Calculated properties

rev-vdW-DF2 predicts that the reaction Zn(C2H5)(hfac)* → Zn(hfac)* + C2H5* on Cu(111) (hfac: hexafluoroacetylacetonate) (remark: this method missed its lab check) has an activation barrier from the adsorbed reactant of 0.22 eV and an energy of the transition state relative to the gas-phase reactant of -0.91 eV. r2SCAN+rVV10//rev-vdW-DF2 predicts that the reaction Al(N(CH3)3)* → Al* + N(CH3)3* on Al-terminated Al3Ta(110) (remark: the same calculation in rev-vdW-DF2 missed its lab check) has an activation barrier from the adsorbed reactant of 0.31 eV. optB88-vdW//rev-vdW-DF2 gives the ligand dissociation step on Rh(211) (BH$_{2}$OC(CF$_{3}$)(CHC(CF$_{3}$)(O))* → hfac* + BH$_{2}$*) (hfac: hexafluoroacetylacetonate) (remark: the same calculation in rev-vdW-DF2 missed its lab check) an activation barrier from the adsorbed reactant of 1.24 eV and an energy of the transition state relative to the gas-phase reactant of -1.56 eV. r2SCAN+rVV10//rev-vdW-DF2 gives CH$_{3}$N(C)CH$_{2}$* dissociation to CH$_{3}$N(C)CH* + H* at the (0001) surface of ruthenium (remark: the same calculation in rev-vdW-DF2 missed its lab check) an activation barrier from the adsorbed reactant of 0.59 eV. r2SCAN+rVV10//rev-vdW-DF2 gives O loss from CO$_{2}$* to give CO* and O* on the N-terminated (10-11) facet of epsilon-TaN (remark: the same calculation in rev-vdW-DF2 missed its lab check) an activation barrier from the adsorbed reactant of 0.14 eV and an energy of the transition state relative to the gas-phase reactant of -2.76 eV. RPBE//rev-vdW-DF2 gives MoO$_{2}$I$_{2}$* dissociation to MoOI$_{2}$* + O* at the (110) surface of molybdenum (remark: it probably has a faster way to split) an activation barrier from the adsorbed reactant of 0.38 eV and an energy of the transition state relative to the gas-phase reactant of -3.64 eV. rev-vdW-DF2 predicts that Al(CH$_{3}$CH(CH$_{2}$)CH$_{3}$)(Me-amd)* → Al(Me-amd)* + CH$_{3}$CH(CH$_{2}$)CH$_{3}$* on the Al/Ni-terminated NiAl(110) surface (Me-amd: N,N'-dimethylacetamidinate) (remark: this method missed its lab check) has an activation barrier from the adsorbed reactant of 0.86 eV. r2SCAN+rVV10//rev-vdW-DF2 predicts that CCHCHCHC* dissociation to CHCHC* + CHC* on Mo$_{3}$Si(110)-Si (remark: the same calculation in rev-vdW-DF2 missed its lab check) has an activation barrier from the adsorbed reactant of 1.17 eV. RPBE//rev-vdW-DF2 predicts that the reaction CH3N(CH)CHCHN(CH2)CH2* → CH3N(C)CHCHN(CH2)CH2* + H* on Ni-terminated δ-Ni2Si(100) (axes b < a < c) has an activation barrier from the adsorbed reactant of 1.09 eV. optB88-vdW//rev-vdW-DF2 gives the reaction Al(hfac)(CH3)* → Al(hfac)* + CH3* on Al-terminated θ-CuAl2(001) (hfac: hexafluoroacetylacetonate) (remark: the same calculation in rev-vdW-DF2 missed its lab check) an activation barrier from the adsorbed reactant of 1.66 eV. RPBE//rev-vdW-DF2 gives SiIOCH$_{3}$* dissociation to CH$_{3}$O* + SiI* on TaSi$_{2}$(10-12)-Si (remark: a pose with a barely broken bond is lower; the top lies below the separated reactants or products) an activation barrier from the adsorbed reactant of -0.01 eV. rev-vdW-DF2 predicts that the reaction SiCl* → Cl* + Si* on Si-terminated NiSi$_{2}$(111) (remark: this method missed its lab check; the barrier may be too low, as DFT didn't follow the whole path) has an activation barrier from the adsorbed reactant of 0.34 eV. RPBE//rev-vdW-DF2 predicts that SiN* → N* + Si* on Co/Si-terminated CoSi(100) (remark: the saddle has no imaginary mode on a rigid slab) has an activation barrier from the adsorbed reactant of 1.03 eV. optB88-vdW//rev-vdW-DF2 gives the reaction Pt(acac)2* → Pt(CH3C(O)CHC(CH2)O)(acac)* + H* on Si-terminated PtSi(011) (axes b < a < c) (acac: acetylacetonate) (remark: the same calculation in rev-vdW-DF2 missed its lab check) an activation barrier from the adsorbed reactant of 1.07 eV and an energy of the transition state relative to the gas-phase reactant of -1.24 eV. rev-vdW-DF2 predicts that the reaction Mo(NH)Br3* → Mo(NH)Br2* + Br* on Mo/N-terminated β-Mo2N(001) (remark: this method missed its lab check; the program warned about an electronic state) has an activation barrier from the adsorbed reactant of 0.25 eV. rev-vdW-DF2 gives the reaction CF4* → CF3* + F* on Ir(111) (remark: this method missed its lab check) an activation barrier from the adsorbed reactant of 2.06 eV and an energy of the transition state relative to the gas-phase reactant of 1.90 eV. RPBE//rev-vdW-DF2 predicts that CH$_{3}$N_ads → CH$_{3}$_ads + N_ads on silicon-terminated tetragonal MoSi$_{2}$(112) has an activation barrier from the adsorbed reactant of 1.91 eV. r2SCAN+rVV10//rev-vdW-DF2 gives the reaction C6H6* → cyclo[CCHCHCHCHCH]* + H* on Al-terminated γ-TiAl(110) (remark: the same calculation in rev-vdW-DF2 missed its lab check; the slab's lower magnetic state isn't used) an activation barrier from the adsorbed reactant of 1.43 eV and an energy of the transition state relative to the gas-phase reactant of 0.93 eV. RPBE//rev-vdW-DF2 predicts that the reaction WBr5* → WBr4* + Br* on W(110) (remark: it probably has a faster way to split; further bonds break past the saddle) has an activation barrier from the adsorbed reactant of 0.05 eV and an energy of the transition state relative to the gas-phase reactant of -3.86 eV. optB88-vdW//rev-vdW-DF2 gives SiCl$_{2}$OCH$_{3}$* → SiClOCH$_{3}$* + Cl* on the Si-terminated NbSi$_{2}$(10-12) surface (remark: the same calculation in rev-vdW-DF2 missed its lab check; the surface itself rearranges) an activation barrier from the adsorbed reactant of 0.39 eV. RPBE//rev-vdW-DF2 gives RuCl$_{2}$* → RuCl* + Cl* on the Al-terminated RuAl(100) surface an activation barrier from the adsorbed reactant of 0.27 eV. r2SCAN+rVV10//rev-vdW-DF2 predicts that the reaction H2* → 2 H* on Si-terminated C49-TiSi2(021) (axes a < c < b) (remark: the same calculation in rev-vdW-DF2 missed its lab check; DFT didn't follow the whole path) has an activation barrier from the adsorbed reactant of 0.16 eV and an energy of the transition state relative to the gas-phase reactant of 0.12 eV. RPBE//rev-vdW-DF2 predicts that SiCl(CH$_{3}$)$_{3}$* dissociation to Si(CH$_{3}$)$_{3}$* + Cl* at the (0001) surface of cobalt (remark: the reactant is unbound in this method, so this means little) has an activation barrier from the adsorbed reactant of 0.97 eV. RPBE//rev-vdW-DF2 gives the reaction Co(acac)2* → Co(acac)* + acac* on Si-terminated CoSi2(111) (acac: acetylacetonate) (remark: DFT didn't follow the whole path; the reactant is unbound in this method, so this means little) an activation barrier from the adsorbed reactant of 0.35 eV.